an NbOI2-type monolayer of NbOCl2, at -2% strain along the halogen-bridged axis with the other axis held, relaxed from a polar start
functional: DFT-r2SCAN
remark: not checked against measurements
valence-band maximum (VBM) vs. vacuum above the slab: -6.265 eV
conduction band edge Ec relative to the vacuum level on the upper side: -5.140 eV

parallel bilayer of GaS on H-MoTe2 in AbA CaaC stacking, stacking notation starts at the bottom, capitals mark anions, common in-plane lattice imposed on the layers
functional: rev-vdW-DF2 with spin-orbit coupling
remark: not checked against measurements
VBM at K relative to the vacuum level above: -4.968 eV
VBM weight on layer 1 from the bottom: 100 %
VBM weight on layer 2 from the bottom: 0.00 %
CBM energy at the K point referenced to the top-surface vacuum level: -4.058 eV
CBM weight on layer 1 from the bottom: 99 %
CBM weight on layer 2 from the bottom: 1 %

bilayer HfSe₂ (antiparallel, AbC AcB stacking), biaxial strain ε = -4%, site order: bottom to top, uppercase = anion
functional: HSE06 on r²SCAN+rVV10 geometries
remark: not checked against measurements
Ev(Γ) vs. top-surface vacuum level: -5.511 eV
VBM weight on layer 1 from the bottom: 82 %
VBM weight on layer 2 from the bottom: 18 %
E_CBM(M) − E_vac (top side): -4.956 eV
CBM weight on layer 1 from the bottom: 1 %
CBM weight on layer 2 from the bottom: 99 %

3R-type bilayer BN with stacking sequence Ab-Bc, P = 2 GPa along the layer normal, ABC notation starting at the bottom, uppercase for anion sites
functional: rev-vdW-DF2
remark: not checked against measurements
valence-band maximum (VBM) vs. vacuum above the slab: -5.868 eV
conduction band edge Ec relative to the vacuum level on the upper side: -1.472 eV

4-layer stack of H-MoTe2 in AbA CaC AbA BaB stacking, sites labeled bottom to top, uppercase for anions and lowercase for cations
functional: HSE06 on r²SCAN+rVV10 geometries
remark: not checked against measurements
Ev(Γ) vs. top-surface vacuum level: -5.163 eV
VBM weight on layer 1 from the bottom: 5 %
VBM weight on layer 2 from the bottom: 26 %
VBM weight on layer 3 from the bottom: 50 %
VBM weight on layer 4 from the bottom: 18 %
E_CBM(0.60 Γ→K) − E_vac (top side): -3.817 eV

two-layer heterojunction with PtS₂ above and polar α-In₂Se₃ below, √3×√3 polar layer rotated 30° and strained to the 2×2 PtS₂ lattice, with its polarization and tetrahedrally coordinated side toward the overlayer
functional: rev-vdW-DF2
remark: not checked against measurements
valence-band maximum (VBM) vs. vacuum above the slab: -5.514 eV
conduction band edge Ec relative to the vacuum level on the upper side: -4.807 eV

5-layer stack of WS2 in AbA BcB CaC BcB CaC stacking, sites labeled bottom to top, uppercase for anions and lowercase for cations
functional: rev-vdW-DF2 with spin-orbit coupling
remark: not checked against measurements
Ev(Γ) vs. top-surface vacuum level: -5.385 eV
VBM weight on layer 1 from the bottom: 3 %
VBM weight on layer 2 from the bottom: 22 %
VBM weight on layer 3 from the bottom: 42 %
VBM weight on layer 4 from the bottom: 27 %
VBM weight on layer 5 from the bottom: 6 %

α-In₂Se₃/α-In₂Se₃ bilayer (top layer fourfold side down, bottom layer fourfold side up, stacking AcBbA BcCaB), P = 4 GPa along the layer normal, ABC notation starting at the bottom, uppercase for anion sites
functional: r²SCAN+rVV10
remark: not checked against measurements; a layer's own planes slip at some shifts, so it may keep its form only by symmetry
valence band edge position EV relative to E_vac above the slab (at 0.30 of the path from Γ to M): -6.783 eV
VBM weight on layer 1 from the bottom: 18 %
VBM weight on layer 2 from the bottom: 82 %
E_CBM at Γ w.r.t. the vacuum above the top surface: -5.824 eV
CBM weight on layer 1 from the bottom: 46 %
CBM weight on layer 2 from the bottom: 55 %

bilayer of MoSSe (S-Mo-Se from the bottom) in AbA BaB stacking, sites labeled bottom to top, uppercase for anions and lowercase for cations
functional: rev-vdW-DF2 with spin-orbit coupling
remark: not checked against measurements
Ev(Γ) vs. top-surface vacuum level: -4.725 eV
VBM weight on layer 1 from the bottom: 78 %
VBM weight on layer 2 from the bottom: 22 %
CBM energy at the K point referenced to the top-surface vacuum level: -3.853 eV
CBM weight on layer 1 from the bottom: 0.00 %
CBM weight on layer 2 from the bottom: 100 %

SnS-type SnSe monolayer, ε_biaxial = -4%, optimised from a polar initial guess
functional: PBEsol with spin-orbit coupling
remark: not checked against measurements; it has no polar well
VBM relative to the vacuum level above (at 0.70 of the way from Γ to Y): -4.226 eV
E_CBM at Γ w.r.t. the vacuum above the top surface: -3.330 eV

5-layer stack of WSe2 in AbA BcB AbA BaB CbC stacking, sites labeled bottom to top, uppercase for anions and lowercase for cations
functional: optB86b-vdW
remark: not checked against measurements
valence-band maximum (VBM) vs. vacuum above the slab: -4.985 eV
conduction band edge Ec relative to the vacuum level on the upper side: -3.918 eV

4-monolayer MoSe₂ film stacked AbA, CaC, BcB, CbC from bottom to top, sites labeled bottom to top, uppercase for anions and lowercase for cations
functional: DFT (LDA)
remark: not checked against measurements
valence-band maximum (VBM) vs. vacuum above the slab: -5.135 eV
conduction band edge Ec relative to the vacuum level on the upper side: -4.312 eV

a 5-layer stack of MoS2 in AbA CaC BcB CbC BcB stacking, sites lettered from the bottom, anions in capitals
functional: r²SCAN+rVV10
remark: not checked against measurements
Ev(Γ) vs. top-surface vacuum level: -5.490 eV
VBM weight on layer 1 from the bottom: 15 %
VBM weight on layer 2 from the bottom: 43 %
VBM weight on layer 3 from the bottom: 30 %
VBM weight on layer 4 from the bottom: 11 %
VBM weight on layer 5 from the bottom: 2 %

NbOI₂-type NbOBr₂ monolayer, ε_biaxial = -4%, optimised from a polar initial guess
functional: r²SCAN+rVV10
remark: not checked against measurements; it has no polar well
VBM at S relative to the vacuum level above: -6.036 eV
E_CBM at Γ w.r.t. the vacuum above the top surface: -4.902 eV

a parallel bilayer of Bi2Se3 on InSe in AbbA BcAbC stacking, sites lettered from the bottom, anions in capitals, strained to a common lattice
functional: rev-vdW-DF2
remark: not checked against measurements
valence-band maximum (VBM) vs. vacuum above the slab: -5.815 eV
conduction band edge Ec relative to the vacuum level on the upper side: -5.109 eV

AbC AbC-stacked parallel HfS₂-on-ZrS₂ heterobilayer, stacking notation starts at the bottom, capitals mark anions, common in-plane lattice imposed on the layers
functional: HSE06 on r²SCAN+rVV10 geometries
remark: not checked against measurements
Ev(Γ) vs. top-surface vacuum level: -7.030 eV
VBM weight on layer 1 from the bottom: 68 %
VBM weight on layer 2 from the bottom: 32 %
E_CBM(M) − E_vac (top side): -5.122 eV
CBM weight on layer 1 from the bottom: 97 %
CBM weight on layer 2 from the bottom: 3 %